DFT results

hybrid DFT (HSE06) predicts that a self-trapped hole center in the peroxide configuration (q = +2) in a-InGaZnO4 (quench rate 3 K ps⁻¹) (located within a few Å of an O atom contributing to the VBM, whose bonds were originally 1.86 Å to Zn and 2.03 and 2.10 Å to In) (remark: a learned potential made the glass; not checked against measurements, and a related check on crystals missed; one site in one model) has a (0/+2) transition level below the conduction band of 1.40 eV and a (0/+2) transition level above the valence band of 1.15 eV.